Calculated properties

We ran r²SCAN on La2PdCuGe2 (P-6m2) and found that its enthalpy of formation is -0.88 eV per atom.